First-principles data

* rhombohedral Ga1 In1 O6 Zn3 [R3m], +1.2% uniaxial strain parallel to [1$\bar{1}$00]: DFT (PBEsol) volume 11.8 Å³/atom
* KLuS2 [R-3m]: DFT-LDA electron effective mass 0.52 m_e